Computed values

Formula	Case	Theory	Remark	Shortest Al-Mo bond length between adsorbate and surface [Å]
AlH3(NMe3) adsorbed on bare Mo(110)	molecularly adsorbed at 0.89 per nm²	vdW-DF2	at best metastable, as a reacted form is lower in r2SCAN+rVV10	2.65